Relaxed structures from a DFT study of interstitial B at the Σ3 (112)[1-10] symmetric tilt grain boundary in fluorite CoSi2

They can include metastable forms and reference structures, such as a clean host or a free molecule. Learned potentials proposed many of the starting structures, and made any amorphous part.

A slab (BCo66Si132), relaxed in r2SCAN with the first 27 atoms held:
199
Lattice="11.276 0 0 0 9.2068 0 0 0 36.63" pbc="T T F"
Si 0.942 2.056 15.955
Si 4.701 2.056 15.955
Si 8.459 2.056 15.955
Co 0.942 4.343 16.138
Co 4.701 4.343 16.138
Co 8.459 4.343 16.138
Si 0.942 6.712 16.061
Si 4.701 6.712 16.061
Si 8.459 6.712 16.061
Si 2.821 5.323 17.182
Si 6.58 5.323 17.182
Si 10.339 5.323 17.182
Co 2.821 7.716 17.198
Co 6.58 7.716 17.198
Co 10.339 7.716 17.198
Si 2.821 0.9 17.333
Si 6.58 0.9 17.333
Si 10.339 0.9 17.333
Si 0.942 2.677 18.299
Si 4.701 2.677 18.299
Si 8.459 2.677 18.299
Co 0.942 4.953 18.475
Co 4.701 4.953 18.475
Co 8.459 4.953 18.475
Si 0.942 7.269 18.515
Si 4.701 7.269 18.515
Si 8.459 7.269 18.515
Co 2.831 4.141 6.496
Co 6.589 4.141 6.496
Co 10.348 4.141 6.496
Si 2.828 6.377 6.549
Si 6.586 6.377 6.549
Si 10.345 6.377 6.549
Si 0.951 4.949 7.436
Si 4.709 4.949 7.436
Si 8.468 4.949 7.436
Co 0.948 7.262 7.412
Co 4.707 7.262 7.413
Co 8.466 7.262 7.412
Si 0.945 0.348 7.508
Si 4.704 0.348 7.508
Si 8.463 0.348 7.507
Co 2.825 1.195 8.455
Co 6.584 1.196 8.455
Co 10.343 1.196 8.455
Si 2.828 8.095 8.473
Si 6.587 8.095 8.473
Si 10.345 8.095 8.473
Si 2.823 3.446 8.588
Si 6.581 3.446 8.588
Si 10.34 3.446 8.587
Si 0.946 1.937 9.591
Si 4.705 1.937 9.591
Si 8.464 1.937 9.591
Co 0.945 4.244 9.636
Co 4.704 4.244 9.636
Co 8.463 4.244 9.636
Si 0.945 6.536 9.575
Si 4.704 6.536 9.575
Si 8.462 6.536 9.575
Si 2.824 0.434 10.635
Si 6.583 0.434 10.635
Si 10.341 0.434 10.634
Co 2.825 7.327 10.638
Co 6.583 7.327 10.638
Co 10.342 7.327 10.638
Si 2.825 5.025 10.681
Si 6.584 5.025 10.681
Si 10.343 5.025 10.681
Si 0.946 8.1 11.716
Si 4.704 8.1 11.716
Si 8.463 8.1 11.716
Co 0.945 1.18 11.766
Co 4.703 1.18 11.766
Co 8.462 1.18 11.765
Si 0.941 3.475 11.793
Si 4.7 3.475 11.793
Si 8.459 3.475 11.793
Si 2.82 6.552 12.813
Si 6.579 6.552 12.812
Si 10.338 6.552 12.812
Si 2.824 1.944 12.858
Si 6.582 1.944 12.858
Si 10.341 1.944 12.859
Co 2.821 4.246 12.864
Co 6.58 4.245 12.864
Co 10.339 4.246 12.864
Si 0.942 0.433 13.914
Si 4.7 0.433 13.914
Si 8.459 0.433 13.914
Si 0.943 5.035 13.927
Si 4.701 5.035 13.927
Si 8.46 5.035 13.927
Co 0.942 7.329 13.887
Co 4.7 7.329 13.887
Co 8.459 7.329 13.887
Si 2.822 8.108 14.91
Si 6.581 8.108 14.909
Si 10.339 8.108 14.909
Si 2.821 3.575 15.025
Si 6.58 3.575 15.026
Si 10.338 3.575 15.026
Co 2.821 1.182 15.096
Co 6.58 1.181 15.096
Co 10.338 1.181 15.097
Co 2.821 1.868 19.337
Co 6.58 1.869 19.338
Co 10.339 1.87 19.338
Si 2.821 8.741 19.428
Si 6.58 8.741 19.428
Si 10.339 8.741 19.429
Si 2.821 4.191 19.544
Si 6.58 4.193 19.544
Si 10.338 4.193 19.544
Si 0.943 1.148 20.533
Si 4.7 1.149 20.533
Si 8.46 1.147 20.528
Si 0.943 5.732 20.594
Si 4.7 5.732 20.594
Si 8.459 5.731 20.595
Co 0.941 8.07 20.586
Co 4.701 8.07 20.585
Co 8.459 8.069 20.584
Si 2.823 2.643 21.589
Si 6.579 2.645 21.595
Si 10.342 2.645 21.594
Co 2.821 4.959 21.681
Co 6.577 4.962 21.679
Co 10.34 4.963 21.679
Si 2.821 7.265 21.672
Si 6.581 7.267 21.675
Si 10.337 7.268 21.676
Co 0.946 1.905 22.695
Co 4.697 1.904 22.695
Co 8.46 1.901 22.689
Si 8.458 4.196 22.744
Si 8.461 8.812 22.75
Si 0.94 4.196 22.751
Si 4.7 4.196 22.752
Si 0.94 8.811 22.756
Si 4.705 8.811 22.755
Si 2.82 1.136 23.807
Si 6.578 1.141 23.8
Si 10.34 1.141 23.8
Si 2.825 5.736 23.843
Si 6.581 5.734 23.845
Si 10.343 5.734 23.846
Co 2.822 8.04 23.827
Co 6.589 8.043 23.834
Co 10.331 8.043 23.837
Si 0.94 2.652 24.894
Si 4.71 2.652 24.894
Si 8.463 2.659 24.873
Co 8.462 4.947 24.913
Co 0.952 4.954 24.924
Co 4.696 4.954 24.925
Si 0.941 7.257 24.897
Si 4.702 7.257 24.895
Si 8.459 7.252 24.915
Co 2.824 1.879 25.999
Co 6.593 1.894 25.982
Co 10.332 1.895 25.982
Si 2.824 4.192 26.013
Si 6.581 4.203 26.011
Si 10.341 4.204 26.01
Si 2.824 8.786 25.991
Si 6.601 8.8 26
Si 10.324 8.8 26.002
Si 0.934 1.132 27.066
Si 4.712 1.131 27.065
Si 8.462 1.139 27.068
Si 0.946 5.728 27.081
Si 4.708 5.727 27.081
Si 8.464 5.714 27.063
Co 0.913 8.028 27.058
Co 4.733 8.027 27.053
Co 8.46 8.014 27.114
Si 2.827 2.67 28.144
Si 6.601 2.674 28.142
Si 10.33 2.676 28.142
Si 2.824 7.246 28.109
Co 2.827 4.962 28.18
Co 6.596 4.982 28.183
Co 10.333 4.984 28.183
Si 6.551 7.223 28.185
Si 10.367 7.224 28.188
Si 0.932 4.125 29.122
Si 4.721 4.123 29.122
Si 8.472 8.844 29.147
Co 0.934 1.87 29.248
Co 4.722 1.866 29.246
Si 8.464 4.12 29.161
Si 1.005 8.784 29.203
Si 4.654 8.779 29.204
Co 8.467 1.842 29.282
B 2.829 8.287 29.877
Si 2.828 1.105 30.157
Si 6.56 1.13 30.153
Si 10.374 1.13 30.154

A slab (BCo66Si132), relaxed in r2SCAN with the first 27 atoms held:
199
Lattice="11.276 0 0 0 9.2068 0 0 0 36.63" pbc="T T F"
Si 0.942 2.056 15.955
Si 4.701 2.056 15.955
Si 8.459 2.056 15.955
Co 0.942 4.343 16.138
Co 4.701 4.343 16.138
Co 8.459 4.343 16.138
Si 0.942 6.712 16.061
Si 4.701 6.712 16.061
Si 8.459 6.712 16.061
Si 2.821 5.323 17.182
Si 6.58 5.323 17.182
Si 10.339 5.323 17.182
Co 2.821 7.716 17.198
Co 6.58 7.716 17.198
Co 10.339 7.716 17.198
Si 2.821 0.9 17.333
Si 6.58 0.9 17.333
Si 10.339 0.9 17.333
Si 0.942 2.677 18.299
Si 4.701 2.677 18.299
Si 8.459 2.677 18.299
Co 0.942 4.953 18.475
Co 4.701 4.953 18.475
Co 8.459 4.953 18.475
Si 0.942 7.269 18.515
Si 4.701 7.269 18.515
Si 8.459 7.269 18.515
Si 4.707 5.632 5.478
Co 10.348 4.115 6.532
Si 10.343 6.322 6.611
Si 2.782 6.487 6.566
Si 6.631 6.484 6.567
Co 3.315 4.32 6.778
Co 6.105 4.316 6.77
Co 4.707 7.396 7.298
Si 1.051 4.894 7.421
Si 8.365 4.891 7.42
Co 0.933 7.248 7.437
Co 8.478 7.247 7.438
Si 0.928 0.329 7.533
Si 8.48 0.328 7.532
Si 4.702 0.431 7.512
B 4.715 5.42 7.683
Co 2.811 1.198 8.49
Co 6.597 1.198 8.488
Co 10.342 1.193 8.478
Si 2.831 8.129 8.483
Si 6.581 8.129 8.485
Si 10.344 8.088 8.508
Si 10.339 3.45 8.622
Si 2.698 3.4 8.66
Si 6.707 3.401 8.659
Co 4.703 4.283 9.319
Si 4.705 6.6 9.492
Si 0.917 1.93 9.62
Si 4.704 1.944 9.593
Si 8.49 1.93 9.618
Si 0.94 6.535 9.595
Si 8.467 6.534 9.596
Co 0.924 4.253 9.688
Co 8.482 4.253 9.688
Si 2.863 5.029 10.646
Si 6.544 5.027 10.646
Co 2.853 7.321 10.627
Co 6.557 7.32 10.629
Si 2.827 0.431 10.657
Si 6.58 0.43 10.656
Si 10.341 0.427 10.663
Si 10.342 5.038 10.716
Co 10.342 7.337 10.672
Si 4.701 3.511 11.668
Si 0.964 8.091 11.718
Si 4.704 8.121 11.724
Si 8.445 8.091 11.718
Co 0.951 1.177 11.78
Co 4.704 1.21 11.761
Co 8.456 1.177 11.779
Si 0.932 3.472 11.82
Si 8.469 3.472 11.82
Co 2.85 4.25 12.82
Co 6.553 4.249 12.821
Si 10.338 6.544 12.833
Si 2.826 6.556 12.806
Si 6.575 6.556 12.806
Si 10.34 1.942 12.873
Si 2.829 1.951 12.867
Si 6.577 1.95 12.867
Co 10.339 4.241 12.897
Si 0.944 0.428 13.924
Si 4.7 0.443 13.909
Si 8.457 0.428 13.923
Si 0.963 5.031 13.923
Si 4.702 5.038 13.924
Si 8.441 5.031 13.923
Co 0.947 7.324 13.889
Co 4.701 7.333 13.885
Co 8.454 7.324 13.889
Si 2.825 8.11 14.91
Si 6.578 8.11 14.911
Si 10.34 8.104 14.91
Si 2.827 3.579 15.007
Si 6.574 3.579 15.007
Si 10.338 3.573 15.043
Co 2.821 1.183 15.099
Co 6.58 1.182 15.098
Co 10.339 1.175 15.102
Co 2.822 1.868 19.337
Co 6.579 1.868 19.337
Co 10.339 1.87 19.335
Si 2.821 8.74 19.43
Si 6.58 8.74 19.431
Si 10.338 8.741 19.431
Si 2.821 4.192 19.542
Si 6.58 4.191 19.542
Si 10.338 4.193 19.542
Si 0.942 1.147 20.529
Si 4.701 1.145 20.53
Si 8.459 1.147 20.529
Si 0.942 5.733 20.593
Si 4.701 5.733 20.593
Si 8.459 5.733 20.593
Co 0.941 8.069 20.587
Co 4.7 8.069 20.588
Co 8.459 8.069 20.587
Si 2.822 2.644 21.593
Si 6.581 2.644 21.593
Si 10.339 2.644 21.592
Co 2.821 4.963 21.676
Co 6.579 4.963 21.676
Co 10.338 4.963 21.676
Si 2.821 7.268 21.682
Si 6.579 7.268 21.682
Si 10.338 7.268 21.681
Co 0.942 1.899 22.688
Co 4.701 1.899 22.688
Co 8.46 1.899 22.688
Si 0.941 4.192 22.745
Si 4.699 4.192 22.745
Si 8.458 4.192 22.745
Si 0.942 8.808 22.756
Si 4.701 8.808 22.757
Si 8.46 8.808 22.756
Si 2.82 1.141 23.799
Si 6.579 1.141 23.799
Si 10.337 1.141 23.799
Si 2.823 5.732 23.842
Si 6.582 5.732 23.842
Si 10.341 5.732 23.842
Co 2.821 8.042 23.847
Co 6.58 8.042 23.847
Co 10.338 8.042 23.846
Si 0.944 2.654 24.879
Si 4.702 2.654 24.88
Si 8.461 2.654 24.879
Co 0.944 4.949 24.911
Co 4.703 4.949 24.911
Co 8.462 4.949 24.911
Si 0.941 7.25 24.913
Si 4.7 7.25 24.913
Si 8.459 7.25 24.913
Co 2.823 1.884 25.983
Co 6.581 1.884 25.983
Co 10.34 1.884 25.983
Si 2.823 4.194 26.006
Si 6.582 4.194 26.006
Si 10.34 4.194 26.006
Si 2.821 8.788 26.012
Si 6.58 8.788 26.012
Si 10.339 8.788 26.012
Si 0.943 1.135 27.055
Si 4.701 1.135 27.055
Si 8.46 1.134 27.055
Si 0.946 5.711 27.058
Si 4.704 5.711 27.058
Si 8.463 5.711 27.058
Co 0.94 8.012 27.099
Co 4.699 8.013 27.099
Co 8.457 8.013 27.099
Si 2.825 2.676 28.142
Si 6.584 2.676 28.142
Si 10.342 2.676 28.142
Co 2.825 4.982 28.183
Co 6.584 4.982 28.183
Co 10.342 4.983 28.184
Si 2.819 7.224 28.188
Si 6.577 7.224 28.188
Si 10.336 7.224 28.188
Si 0.945 4.134 29.139
Si 4.704 4.133 29.139
Si 8.463 4.133 29.139
Si 0.949 8.846 29.146
Si 4.708 8.846 29.145
Si 8.466 8.846 29.146
Co 0.947 1.866 29.246
Co 4.705 1.866 29.246
Co 8.464 1.866 29.246
Si 2.827 1.101 30.135
Si 6.586 1.101 30.135
Si 10.344 1.101 30.135

A slab (BCo66Si132), relaxed in r2SCAN with the first 27 atoms held:
199
Lattice="11.276 0 0 0 9.2068 0 0 0 36.63" pbc="T T F"
Si 0.942 2.056 15.955
Si 4.701 2.056 15.955
Si 8.459 2.056 15.955
Co 0.942 4.343 16.138
Co 4.701 4.343 16.138
Co 8.459 4.343 16.138
Si 0.942 6.712 16.061
Si 4.701 6.712 16.061
Si 8.459 6.712 16.061
Si 2.821 5.323 17.182
Si 6.58 5.323 17.182
Si 10.339 5.323 17.182
Co 2.821 7.716 17.198
Co 6.58 7.716 17.198
Co 10.339 7.716 17.198
Si 2.821 0.9 17.333
Si 6.58 0.9 17.333
Si 10.339 0.9 17.333
Si 0.942 2.677 18.299
Si 4.701 2.677 18.299
Si 8.459 2.677 18.299
Co 0.942 4.953 18.475
Co 4.701 4.953 18.475
Co 8.459 4.953 18.475
Si 0.942 7.269 18.515
Si 4.701 7.269 18.515
Si 8.459 7.269 18.515
B 0.948 5.718 5.956
Co 2.533 4.366 6.385
Co 10.641 4.367 6.384
Si 2.85 6.542 6.397
Si 10.32 6.544 6.395
Co 6.589 4.159 6.459
Si 6.585 6.366 6.548
Si 4.614 4.919 7.346
Si 8.561 4.922 7.346
Co 0.947 7.257 7.382
Co 4.703 7.282 7.353
Co 8.467 7.284 7.351
Si 4.703 0.347 7.501
Si 8.463 0.347 7.499
Si 0.946 0.328 7.556
Si 0.948 4.93 7.782
Co 6.584 1.214 8.431
Si 6.586 8.095 8.447
Co 2.82 1.198 8.464
Co 10.348 1.197 8.463
Si 2.831 3.454 8.517
Si 6.58 3.477 8.547
Si 10.333 3.454 8.515
Si 2.825 8.091 8.47
Si 10.347 8.09 8.47
Si 4.706 6.547 9.524
Si 8.459 6.546 9.523
Si 0.946 1.947 9.619
Si 4.706 1.955 9.574
Si 8.464 1.954 9.574
Co 4.691 4.26 9.591
Co 8.474 4.259 9.589
Si 0.945 6.584 9.624
Co 0.945 4.232 9.766
Si 2.824 0.436 10.641
Si 6.583 0.44 10.611
Si 10.341 0.436 10.641
Co 2.838 7.326 10.636
Co 6.583 7.332 10.614
Co 10.328 7.326 10.635
Si 2.85 5.016 10.71
Si 6.584 5.022 10.65
Si 10.317 5.015 10.71
Co 4.706 1.19 11.75
Co 8.459 1.19 11.75
Si 0.945 8.091 11.719
Si 4.715 8.103 11.705
Si 8.452 8.102 11.705
Co 0.945 1.162 11.782
Si 4.703 3.492 11.764
Si 8.457 3.492 11.763
Si 0.941 3.452 11.866
Si 6.582 1.956 12.848
Si 2.828 6.55 12.813
Si 10.331 6.55 12.813
Si 6.579 6.56 12.793
Si 2.832 1.942 12.864
Si 10.332 1.942 12.864
Co 2.838 4.242 12.888
Co 10.322 4.241 12.889
Co 6.581 4.255 12.851
Si 0.942 0.428 13.927
Si 4.704 0.438 13.904
Si 8.456 0.438 13.904
Si 0.943 5.032 13.931
Si 4.712 5.04 13.928
Si 8.449 5.04 13.928
Co 0.942 7.321 13.883
Co 4.705 7.334 13.883
Co 8.456 7.334 13.883
Si 2.824 8.104 14.907
Si 6.581 8.112 14.908
Si 10.338 8.104 14.907
Si 2.824 3.571 15.038
Si 6.58 3.577 15.017
Si 10.335 3.571 15.038
Co 2.823 1.176 15.099
Co 6.58 1.188 15.09
Co 10.337 1.176 15.099
Co 2.822 1.868 19.335
Co 6.58 1.869 19.337
Co 10.338 1.869 19.336
Si 2.821 8.74 19.431
Si 6.58 8.74 19.431
Si 10.338 8.74 19.431
Si 2.821 4.192 19.542
Si 6.58 4.192 19.542
Si 10.338 4.192 19.542
Si 0.942 1.147 20.527
Si 4.701 1.146 20.528
Si 8.459 1.146 20.528
Si 0.942 5.733 20.593
Si 4.701 5.733 20.593
Si 8.459 5.733 20.593
Co 0.942 8.069 20.587
Co 4.7 8.069 20.587
Co 8.459 8.069 20.587
Si 2.822 2.644 21.592
Si 6.581 2.644 21.593
Si 10.339 2.644 21.592
Co 2.821 4.962 21.675
Co 6.58 4.962 21.676
Co 10.338 4.962 21.675
Si 2.821 7.268 21.681
Si 6.58 7.268 21.681
Si 10.338 7.268 21.681
Co 0.942 1.899 22.687
Co 4.701 1.898 22.687
Co 8.46 1.898 22.688
Si 0.941 4.191 22.744
Si 4.699 4.191 22.744
Si 8.458 4.191 22.744
Si 0.943 8.807 22.757
Si 4.701 8.807 22.757
Si 8.46 8.807 22.757
Si 2.82 1.141 23.799
Si 6.579 1.141 23.799
Si 10.338 1.141 23.799
Si 2.824 5.731 23.842
Si 6.582 5.731 23.842
Si 10.341 5.731 23.842
Co 2.821 8.042 23.847
Co 6.58 8.042 23.846
Co 10.339 8.042 23.846
Si 0.944 2.653 24.879
Si 4.703 2.653 24.879
Si 8.461 2.653 24.879
Co 0.945 4.948 24.911
Co 4.703 4.948 24.911
Co 8.462 4.948 24.911
Si 0.942 7.25 24.913
Si 4.7 7.25 24.913
Si 8.459 7.25 24.913
Co 2.823 1.884 25.983
Co 6.582 1.884 25.983
Co 10.34 1.884 25.983
Si 2.823 4.194 26.006
Si 6.582 4.194 26.006
Si 10.341 4.194 26.006
Si 2.821 8.787 26.012
Si 6.58 8.787 26.012
Si 10.339 8.787 26.012
Si 0.943 1.134 27.055
Si 4.702 1.134 27.055
Si 8.46 1.134 27.055
Si 0.946 5.711 27.058
Si 4.705 5.711 27.058
Si 8.463 5.711 27.058
Co 0.94 8.012 27.099
Co 4.699 8.012 27.099
Co 8.458 8.012 27.098
Si 2.825 2.676 28.142
Si 6.584 2.676 28.142
Si 10.343 2.676 28.141
Co 2.825 4.982 28.183
Co 6.584 4.982 28.184
Co 10.343 4.982 28.183
Si 2.819 7.224 28.188
Si 6.578 7.224 28.188
Si 10.336 7.224 28.188
Si 0.946 4.133 29.139
Si 4.704 4.133 29.139
Si 8.463 4.133 29.139
Si 0.949 8.846 29.145
Si 4.708 8.846 29.146
Si 8.467 8.845 29.145
Co 0.947 1.866 29.246
Co 4.706 1.866 29.246
Co 8.464 1.865 29.246
Si 2.827 1.101 30.135
Si 6.586 1.101 30.135
Si 10.345 1.101 30.135

A slab (BCo66Si132), relaxed in r2SCAN with the first 27 atoms held:
199
Lattice="11.276 0 0 0 9.2068 0 0 0 36.63" pbc="T T F"
Si 0.942 2.056 15.955
Si 4.701 2.056 15.955
Si 8.459 2.056 15.955
Co 0.942 4.343 16.138
Co 4.701 4.343 16.138
Co 8.459 4.343 16.138
Si 0.942 6.712 16.061
Si 4.701 6.712 16.061
Si 8.459 6.712 16.061
Si 2.821 5.323 17.182
Si 6.58 5.323 17.182
Si 10.339 5.323 17.182
Co 2.821 7.716 17.198
Co 6.58 7.716 17.198
Co 10.339 7.716 17.198
Si 2.821 0.9 17.333
Si 6.58 0.9 17.333
Si 10.339 0.9 17.333
Si 0.942 2.677 18.299
Si 4.701 2.677 18.299
Si 8.459 2.677 18.299
Co 0.942 4.953 18.475
Co 4.701 4.953 18.475
Co 8.459 4.953 18.475
Si 0.942 7.269 18.515
Si 4.701 7.269 18.515
Si 8.459 7.269 18.515
B 0.953 3.727 5.938
Co 2.714 4.09 6.431
Co 10.466 4.09 6.43
Co 6.591 4.145 6.486
Si 2.81 6.369 6.492
Si 6.588 6.38 6.544
Si 10.366 6.37 6.492
Si 4.713 4.936 7.427
Si 8.468 4.935 7.428
Co 0.951 7.267 7.419
Co 4.693 7.251 7.401
Co 8.484 7.251 7.4
Si 0.947 0.34 7.507
Si 4.707 0.333 7.498
Si 8.463 0.332 7.497
Si 0.951 5.015 7.543
Co 2.829 1.196 8.447
Co 6.586 1.187 8.445
Co 10.342 1.198 8.445
Si 2.832 8.089 8.475
Si 6.588 8.082 8.459
Si 10.346 8.089 8.475
Si 2.82 3.445 8.575
Si 6.584 3.444 8.58
Si 10.344 3.446 8.574
Si 0.948 1.94 9.586
Si 4.709 1.936 9.584
Si 8.463 1.936 9.584
Co 4.7 4.242 9.634
Co 8.469 4.243 9.636
Co 0.946 4.252 9.643
Si 4.7 6.536 9.567
Si 8.468 6.536 9.567
Si 0.946 6.565 9.606
Si 2.827 0.437 10.628
Si 6.584 0.431 10.628
Si 10.34 0.438 10.627
Co 6.585 7.323 10.63
Si 2.83 5.026 10.686
Si 6.585 5.02 10.674
Si 10.341 5.026 10.687
Co 2.831 7.332 10.65
Co 10.338 7.333 10.65
Si 0.947 8.104 11.721
Si 4.712 8.1 11.714
Si 8.457 8.1 11.714
Co 0.945 1.182 11.76
Co 4.706 1.182 11.761
Co 8.461 1.183 11.761
Si 0.942 3.478 11.8
Si 4.7 3.478 11.79
Si 8.46 3.478 11.791
Si 2.823 6.551 12.818
Si 6.58 6.554 12.808
Si 10.335 6.551 12.818
Si 2.825 1.944 12.857
Si 6.583 1.946 12.856
Si 10.341 1.945 12.857
Co 2.824 4.244 12.869
Co 6.58 4.248 12.862
Co 10.337 4.245 12.87
Si 0.942 0.435 13.911
Si 4.702 0.435 13.91
Si 8.458 0.435 13.911
Si 0.944 5.035 13.926
Si 4.703 5.036 13.927
Si 8.459 5.037 13.927
Co 0.942 7.328 13.887
Co 4.702 7.33 13.887
Co 8.458 7.331 13.888
Si 2.823 8.109 14.909
Si 6.581 8.11 14.91
Si 10.339 8.109 14.909
Si 2.822 3.574 15.029
Si 6.58 3.575 15.024
Si 10.338 3.574 15.029
Co 2.822 1.181 15.096
Co 6.58 1.183 15.095
Co 10.339 1.182 15.096
Co 2.821 1.87 19.336
Co 6.58 1.869 19.336
Co 10.339 1.869 19.336
Si 2.821 8.741 19.43
Si 6.58 8.741 19.431
Si 10.339 8.741 19.43
Si 2.821 4.193 19.542
Si 6.58 4.193 19.542
Si 10.338 4.193 19.542
Si 0.942 1.148 20.528
Si 4.701 1.147 20.529
Si 8.459 1.147 20.529
Si 0.942 5.734 20.593
Si 4.701 5.734 20.593
Si 8.459 5.734 20.593
Co 0.942 8.07 20.587
Co 4.7 8.07 20.587
Co 8.459 8.07 20.587
Si 2.822 2.646 21.592
Si 6.581 2.646 21.592
Si 10.339 2.646 21.592
Co 2.821 4.964 21.676
Co 6.579 4.964 21.676
Co 10.338 4.964 21.676
Si 2.821 7.27 21.681
Si 6.579 7.27 21.681
Si 10.338 7.27 21.681
Co 0.942 1.901 22.688
Co 4.701 1.901 22.688
Co 8.46 1.901 22.688
Si 0.941 4.194 22.745
Si 4.699 4.194 22.745
Si 8.458 4.194 22.745
Si 0.943 8.81 22.756
Si 4.701 8.81 22.756
Si 8.46 8.81 22.756
Si 2.82 1.144 23.799
Si 6.579 1.144 23.799
Si 10.337 1.144 23.799
Si 2.823 5.734 23.842
Si 6.582 5.734 23.842
Si 10.341 5.734 23.842
Co 2.821 8.045 23.846
Co 6.58 8.045 23.846
Co 10.338 8.045 23.846
Si 0.944 2.657 24.879
Si 4.702 2.657 24.879
Si 8.461 2.657 24.879
Co 0.944 4.952 24.911
Co 4.703 4.952 24.911
Co 8.462 4.952 24.911
Si 0.941 7.253 24.913
Si 4.7 7.254 24.913
Si 8.459 7.253 24.913
Co 2.823 1.888 25.983
Co 6.581 1.888 25.983
Co 10.34 1.888 25.983
Si 2.823 4.198 26.007
Si 6.582 4.198 26.006
Si 10.34 4.198 26.007
Si 2.821 8.791 26.012
Si 6.58 8.791 26.011
Si 10.339 8.791 26.012
Si 0.943 1.138 27.055
Si 4.701 1.139 27.055
Si 8.46 1.138 27.055
Si 0.946 5.715 27.058
Si 4.705 5.715 27.058
Si 8.463 5.715 27.058
Co 0.94 8.017 27.099
Co 4.699 8.017 27.099
Co 8.457 8.017 27.098
Si 2.825 2.68 28.142
Si 6.584 2.68 28.142
Si 10.342 2.68 28.142
Co 2.825 4.987 28.184
Co 6.584 4.987 28.184
Co 10.342 4.987 28.184
Si 2.819 7.228 28.188
Si 6.578 7.228 28.188
Si 10.336 7.228 28.189
Si 0.946 4.138 29.14
Si 4.704 4.138 29.14
Si 8.463 4.137 29.14
Si 8.466 8.85 29.145
Si 0.949 8.85 29.146
Si 4.708 8.851 29.146
Co 0.947 1.871 29.246
Co 4.706 1.871 29.246
Co 8.464 1.87 29.247
Si 2.827 1.105 30.135
Si 6.585 1.106 30.135
Si 10.344 1.106 30.135
